Sn in place of one Ti atom 1.8 Å below the Si-terminated C54-TiSi2(111) surface, axes a < b < c, Sn relaxes off the site / rev-vdW-DF2 (remark: the clean surface is partly reconstructed; metastable, as the impurity lies lower away from the site) / height of Sn relative to the top atomic plane of the clean surface -0.69 angstrom / distance of Sn from the ideal lattice position 1.08 angstrom / nearest-neighbor Sn–Si distance 2.74 angstrom / nearest-neighbor Sn–Ti distance 2.90 angstrom / net Bader charge of Sn 0.21 e / maximum atomic displacement d$_{max}$ in the host 0.58 angstrom
nonpolar o-phase (Pbcn) HfO$_{2}$ (011) film with 7 layers of metal ions and vacuum on both sides, pristine surface, indexed using lattice parameters 4.9, 5.7 and 5.2 Å / r²SCAN+rVV10 (remark: not checked against measurements) / mean metal–ligand bond distance ⟨d⟩ in metal layer 1 numbered from the surface and averaged over the two faces 2.010 angstrom / mean metal–ligand bond distance ⟨d⟩ in metal layer 2 numbered from the surface and averaged over the two faces 2.059 angstrom / mean metal–ligand bond distance ⟨d⟩ in metal layer 3 numbered from the surface and averaged over the two faces 2.084 angstrom / mean metal–ligand bond distance ⟨d⟩ in metal layer 4 numbered from the surface and averaged over the two faces 2.076 angstrom
hydrogen-passivated silicon (110) surface, reaction Si2H6(g) + H* → SiH3* + SiH4(g) (exchange with a surface group; the molecule's Si atom gives one of its own H atoms to the leaving group, and takes the surface's) at a surface Si atom, surface supercell of 1.25 nm² / transition-state theory on RPBE//r²SCAN+rVV10 (remark: not checked against measurements) / log10 of the reaction rate per free site in s⁻¹ from the gas at 1 Torr and 400 °C -11.4 / log10 of the reaction rate per free site in s⁻¹ from the gas at 1 Torr and 600 °C -8.0 / log10 of the reaction rate per free site in s⁻¹ from the gas at 1 Torr and 800 °C -5.8 / log10 of the reaction rate per free site in s⁻¹ from the gas at 1 Torr and 1000 °C -4.3
CuCl2(001), reaction Cu(py)* + pyridine(g) → Cu(py)2* (py = pyridine) at a top Cu atom (originally bonded to 4 Cl), 1.67 nm² cell / rev-vdW-DF2//r²SCAN+rVV10 (remark: not checked against measurements; a lower magnetic state may exist; a state may be metastable; its electronic state is in doubt) / ΔE$_{uptake}$ of the ligand -0.77 eV